We ran ωB97M-V/C-PCM//B3LYP-D4 with no outer waters on the reaction [Ba(H2O)9]²⁺ + C2H6O7P2²⁻ ⇌ [Ba(C2H6O7P2)(H2O)7] + 2 H2O in aqueous solution (ligand, in any protonation state: 1-hydroxyethane-1,1-diphosphonate) (remark: the same calculation in ωB97M-V/SMD missed its lab check) and found that its log10 of the binding constant at 25 °C is 12.2.

We ran ωB97M-V/SMD//B3LYP-D4 with no outer waters on the complex formation equilibrium [Mo(H2O)6]³⁺ + C2O4²⁻ ⇄ [Mo(C2O4)(H2O)4]⁺ + 2 H2O in aqueous medium (ligand, in any protonation state: oxalate) (remark: this method missed its lab check; the method's mean absolute error on like measurements is 9.3 log units) and found that its log10 of the binding constant at 25 °C is 24.0 and its standard Gibbs energy of reaction at 25 °C is -137.0 kJ/mol.

When the substitution of C3H4N2 for H2O in aqueous [Sn(C3H4N2)(H2O)3]²⁺ to form [Sn(C3H4N2)2(H2O)2]²⁺ (ligand, in any protonation state: imidazole) is calculated with LC-ωPBE-D3(BJ)/SMD//B3LYP-D4 with no outer waters (remark: the same calculation in ωB97M-V/SMD missed its lab check; the method's mean absolute error on like measurements is 10.4 log units), the log10 of the binding constant at 25 °C is 4.9.

We ran r²SCAN-D4/SMD//B3LYP-D4 with 12 explicit outer waters on the aqueous equilibrium [Ru(C3H4N2)(H2O)5]²⁺ + C3H4N2 ⇌ [Ru(C3H4N2)2(H2O)4]²⁺ + H2O (ligand, in any protonation state: imidazole) (remark: the same calculation in ωB97M-V/SMD missed its lab check; the method's mean absolute error on like measurements is 2.9 log units) and found that its log10 of the binding constant at 25 °C is 10.6.

When [Ga(C3H4N2)2(H2O)4]³⁺ + C3H4N2 ⇌ [Ga(C3H4N2)3(H2O)3]³⁺ + H2O in water (ligand, in any protonation state: imidazole) is calculated with ωB97M-V/C-PCM//B3LYP-D4 with no outer waters (remark: the same calculation in ωB97M-V/SMD missed its lab check), the log10 of the binding constant at 25 °C is 10.1.

When the ligand substitution [V(H2O)6]³⁺ + HPO4²⁻ → [V(H2PO4)(OH)(H2O)4]⁺ + H2O in water (ligand, in any protonation state: phosphate) is calculated with PBE0-D3(BJ)/SMD//B3LYP-D4 with 12 explicit outer waters (remark: the same calculation in ωB97M-V/SMD missed its lab check; the method's mean absolute error on like measurements is 3.3 log units), the log10 of the binding constant at 25 °C is 6.3.

When the reaction [VO(H2O)5]²⁺ + C3H2O4²⁻ ⇌ [VO(C3H2O4)(H2O)3] + 2 H2O in aqueous solution (ligand, in any protonation state: malonate) is calculated with ωB97M-V/SMD//B3LYP-D4 with 12 explicit outer waters (remark: this method missed its lab check; the method's mean absolute error on like measurements is 2.5 log units; a structure keeps a stray imaginary mode), the log10 of the binding constant at 25 °C is 10.0 and the standard Gibbs energy of reaction at 25 °C is -57.2 kJ/mol.

When the reaction [Rh(H2O)6]³⁺ + NO3⁻ ⇌ [Rh(NO3)(H2O)5]²⁺ + H2O in aqueous solution (ligand, in any protonation state: nitrate) is calculated with ωB97M-V/C-PCM//B3LYP-D4 with no outer waters (remark: the same calculation in ωB97M-V/SMD missed its lab check), the log10 of the binding constant at 25 °C is 12.2.